Simulation summary

SnLuSbO6 (Pna2_1, #33) by HSE -> calculated Eg 4.1 eV
Ag3KBr4 (Pm-3m, #221) by r2SCAN+rVV10 -> enthalpy of formation -0.8 eV atom⁻¹
InP/Ge with a cation-terminated interface at +1% strain by VASP (LAK) (remark: positive if it keeps its carrier in the second material) -> valence-band lineup 1.06 eV, CBO 0.109 eV
LuOCl (lutetium oxychloride) (R-3m, #166) by r2SCAN+rVV10 -> volume per atom 18 Å³/atom
InNaBr2 (R-3m, #166) by HSE -> calculated smallest direct band-gap energy Eg,dir 3.29 eV
ThGe2 (thorium digermanide) (Cmcm, #63) by r²SCAN -> net magnetization 0.0 μ_B/atom
AcPt2Si2 (P4/nmm), (103) surface by r²SCAN -> E_vac − EF 3.7 eV
ZnTe doped to 10^17.27 cm⁻³ with lithium and grown at 770 °C with the anion chemical potential a fraction 1 of the way from the anion-poor to the anion-rich limit by HSE (33% exact exchange) defect energies in mass action -> log₁₀(p/cm⁻³) 17.55, compensating charge density (log10 of the value in cm⁻³) 13.5, log10 of the solubility limit in cm⁻³ 19.89, supersaturation of the dopant -0.802 eV
Au2IBr (Cmme) by r2SCAN+rVV10 -> enthalpy of formation -0.1 eV atom⁻¹
hBN with C on B(-1,0) B(1,1) N(0,0) N(1,0) at (−1, −1)% strain by ΔSCF with r2SCAN -> ΔE (ground state → triplet) 1.72 eV
CaSrO2 (R-3m, #166) by r²SCAN -> net magnetization 0.0 μ_B/atom
Ga8NiSc2 (P4/mmm, #123) by r²SCAN -> enthalpy of formation -0.5 eV atom⁻¹
RbAlF4 (rubidium tetrafluoroaluminate) (P4/mbm, #127) by HSE -> calculated smallest direct band-gap energy Eg,dir 9.67 eV
Pt3Na (Pm-3m, #221) by GGA-PBE -> volume per atom 16 Å³/atom
LuZrOs2 (Fm-3m) by r²SCAN -> enthalpy of formation -0.5 eV atom⁻¹
K3Cu3Se2S (Cmcm) by an optimally tuned hybrid (PBE-based, with a spin-orbit correction) -> calculated difference between the minimum direct gap and the fundamental gap with the optimally tuned hybrid functional 0.00 eV
GaGeSe (P-3m1, #164), (0001) surface by r2SCAN+rVV10 -> surface energy σ 0.1 J/m^2
Y7S8 (Fm-3m, #225) by r2SCAN+rVV10 -> theoretical density 4.39 g/cm3, decomposition energy ΔEd (compound minus competing phases) -4 meV atom⁻¹, crystal binding energy relative to isolated atoms 6.05 eV atom⁻¹, DOS(EF) 0.31 per eV per atom
BaMnCuP2 (I-4m2) by r2SCAN+rVV10 -> theoretical density 5.28 g/cm3, crystal binding energy relative to isolated atoms 4.24 eV atom⁻¹, DOS(EF) 0.26 per eV per atom
Rb2TiCl4F2 (C2/m), (110) surface by HSE06, with the vacuum from r2SCAN+rVV10 -> HSE06-calculated ionization energy (IE) 7.61 eV, EA (HSE06) 4.12 eV
GeSi10N12 (I-43m, #217) by HSE -> calculated smallest direct band-gap energy Eg,dir 5.25 eV
AlGa3Sb4 (P-43m, #215) by HSE -> calculated smallest direct band-gap energy Eg,dir 1.09 eV
Al27Ga9N36 with the Li–O pair defect by VASP (PBE+U) -> defect energy level relative to the valence band maximum 1.254 eV, capture barrier for holes 0.166 eV, common logarithm of the hole capture coefficient Ch -6.51 cm³/s, temperature of the DLTS peak maximum 549 K
Si: silicon with 1 H added and 2 Si removed, in charge state −1, structure d4596a by our DFT code (PBEsol) -> total energy change from the initial state -0.32 eV
Pb2BF7 (Cm, #8) by r2SCAN+rVV10 -> enthalpy of formation -2.8 eV atom⁻¹
Ni4GeSi (P-6) by r²SCAN -> net magnetization 0.0 μ_B/atom
FeNiSi (Pnma), no spin by r²SCAN -> theoretical density 7.51 g/cm3, crystal binding energy relative to isolated atoms 4.85 eV atom⁻¹, DOS(EF) 0.815 per eV per atom
germanium alloyed with 50% silicon and grown at 750 °C with 10^19.4 gallium atoms per cubic centimeter by our DFT code (r2SCAN) (remark: in holes, at the solubility limit) -> common logarithm of the doping limit per cubic centimetre 20.54
L21 AlMnCu2, (1 0 0) surface by RPBE -> E_ads(H) from RPBE -0.27 eV
Al-doped 4H-SiC (10^16.5 cm⁻³) grown at 2200 °C with an anion share of 1 by VASP (PBEsol) -> log₁₀(p/cm⁻³) 16.34, acceptor level measured from the valence-band edge 0.160 eV, log10 of the solubility limit in cm⁻³ 20.70, supersaturation of the dopant -2.57 eV
SnCsBr2Cl (Pnma, #62) by r2SCAN+rVV10 -> net magnetization 0.0 μ_B/atom
BaLi2I4 (Cccm, #66) by r2SCAN+rVV10 -> theoretical density 4.25 g/cm3, decomposition energy ΔEd (compound minus competing phases) 25 meV atom⁻¹, crystal binding energy relative to isolated atoms 3.27 eV atom⁻¹